r²SCAN+rVV10 run on C₄H₇NO₆P₂S₂ (P-1, no. 2) finished: mean Bader basin volume (C) = 10.3 Å³, mean Bader basin volume (H) = 3.0 Å³, mean Bader basin volume (P) = 3.4 Å³, mean Bader basin volume (O) = 17.4 Å³, mean Bader basin volume (N) = 12.5 Å³, mean Bader basin volume (S) = 22.8 Å³
DFT (r2SCAN) run on Li₂Pd₃Ge (P-3m1, no. 164) finished: mean Bader basin volume (Li) = 3.0 Å³, mean Bader basin volume (Pd) = 20.0 Å³, mean Bader basin volume (Ge) = 14.2 Å³
DFT (r2SCAN) run on Y₂ScHfP₄ (P2/m, no. 10) finished: mean Bader basin volume (Y) = 14.6 Å³, mean Bader basin volume (Sc) = 10.7 Å³, mean Bader basin volume (Hf) = 13.6 Å³, mean Bader basin volume (P) = 27.4 Å³
DFT (r2SCAN) run on CuAg₄S₂ (R-3m, no. 166) finished: mean Bader basin volume (Cu) = 11.4 Å³, mean Bader basin volume (Ag) = 18.0 Å³, mean Bader basin volume (S) = 22.2 Å³
DFT (r2SCAN) run on BaPdPtSn₂ (I-4m2, no. 119) finished: mean Bader basin volume (Ba) = 27.0 Å³, mean Bader basin volume (Pd) = 23.2 Å³, mean Bader basin volume (Pt) = 27.0 Å³, mean Bader basin volume (Sn) = 24.9 Å³
DFT (r2SCAN) run on Yb2CdPb (Fm-3m) finished: mean Bader basin volume (Yb) = 19.1 Å³, mean Bader basin volume (Cd) = 31.7 Å³, mean Bader basin volume (Pb) = 39.4 Å³
DFT (r2SCAN) run on Mg₂Fe₃Ge₄ (Fmmm, no. 69) finished: mean Bader basin volume (Mg) = 6.3 Å³, mean Bader basin volume (Fe) = 15.0 Å³, mean Bader basin volume (Ge) = 21.0 Å³
DFT (r2SCAN) run on NiRhPt₂ (P4/mmm, no. 123) finished: mean Bader basin volume (Ni) = 9.9 Å³, mean Bader basin volume (Rh) = 13.6 Å³, mean Bader basin volume (Pt) = 16.1 Å³
r²SCAN+U run on CrRuF₆ (R-3, no. 148) finished: mean Bader basin volume (Cr) = 7.5 Å³, mean Bader basin volume (Ru) = 11.9 Å³, mean Bader basin volume (F) = 12.7 Å³
DFT (r2SCAN) run on CaYRhPd (P4mm) finished: mean Bader basin volume (Ca) = 13.5 Å³, mean Bader basin volume (Y) = 14.6 Å³, mean Bader basin volume (Rh) = 27.3 Å³, mean Bader basin volume (Pd) = 27.5 Å³
DFT (r2SCAN) run on CoIrCuSi (F-43m, no. 216) finished: mean Bader basin volume (Co) = 10.4 Å³, mean Bader basin volume (Ir) = 18.2 Å³, mean Bader basin volume (Cu) = 9.5 Å³, mean Bader basin volume (Si) = 9.7 Å³
r²SCAN+rVV10 run on Pa₂InSb₃ (P-4m2, no. 115) finished: mean Bader basin volume (Pa) = 22.9 Å³, mean Bader basin volume (In) = 22.9 Å³, mean Bader basin volume (Sb) = 30.7 Å³
DFT (r2SCAN) run on Sr2MgIr4Sn3 (P-4m2) finished: mean Bader basin volume (Sr) = 18.4 Å³, mean Bader basin volume (Mg) = 6.2 Å³, mean Bader basin volume (Ir) = 28.3 Å³, mean Bader basin volume (Sn) = 20.6 Å³
DFT (r2SCAN) run on Cr₂Ni₉Zn (P4/mmm, no. 123) finished: mean Bader basin volume (Cr) = 9.7 Å³, mean Bader basin volume (Ni) = 11.3 Å³, mean Bader basin volume (Zn) = 10.4 Å³
r²SCAN+rVV10 run on Na₂TlCl₅ (Cmcm, no. 63) finished: mean Bader basin volume (Na) = 9.6 Å³, mean Bader basin volume (Tl) = 18.1 Å³, mean Bader basin volume (Cl) = 34.4 Å³
DFT (r2SCAN) run on CuAg₄In (P4/mmm, no. 123) finished: mean Bader basin volume (Cu) = 12.5 Å³, mean Bader basin volume (Ag) = 17.7 Å³, mean Bader basin volume (In) = 19.8 Å³
DFT (r2SCAN) run on Hf₂RuB₂ (P4/mbm, no. 127) finished: mean Bader basin volume (Hf) = 11.8 Å³, mean Bader basin volume (Ru) = 17.7 Å³, mean Bader basin volume (B) = 11.2 Å³
DFT (r2SCAN) run on NaCuCrS3 (P21/m) finished: mean Bader basin volume (Na) = 9.7 Å³, mean Bader basin volume (Cu) = 11.4 Å³, mean Bader basin volume (Cr) = 9.5 Å³, mean Bader basin volume (S) = 26.3 Å³
DFT (r2SCAN) run on Cs₃(NH₃)₄H₃ (I-43d, no. 220) finished: mean Bader basin volume (Cs) = 37.5 Å³, mean Bader basin volume (N) = 20.3 Å³, mean Bader basin volume (H) = 5.8 Å³
DFT (r2SCAN) run on ordered Ba₀.₇₅Ca₀.₂₅O (Amm2, no. 38) finished: mean Bader basin volume (Ba) = 24.5 Å³, mean Bader basin volume (Ca) = 14.6 Å³, mean Bader basin volume (O) = 18.1 Å³
r²SCAN+rVV10 run on C16H12N2O5Pb (C2/c) finished: mean Bader basin volume (N) = 13.8 Å³, mean Bader basin volume (H) = 6.7 Å³, mean Bader basin volume (Pb) = 22.7 Å³, mean Bader basin volume (C) = 9.5 Å³, mean Bader basin volume (O) = 15.9 Å³
DFT (r2SCAN) run on YRuIn (P2₁/m, no. 11) finished: mean Bader basin volume (Y) = 15.9 Å³, mean Bader basin volume (Ru) = 26.0 Å³, mean Bader basin volume (In) = 21.4 Å³
r²SCAN+U+rVV10 run on Cs₂CaMnI₆ (P-3m1, no. 164) finished: mean Bader basin volume (Cs) = 42.7 Å³, mean Bader basin volume (Ca) = 13.8 Å³, mean Bader basin volume (Mn) = 13.6 Å³, mean Bader basin volume (I) = 51.3 Å³
DFT (r2SCAN) run on MgAl₁₁ (P6/mmm, no. 191) finished: mean Bader basin volume (Mg) = 6.7 Å³, mean Bader basin volume (Al) = 17.7 Å³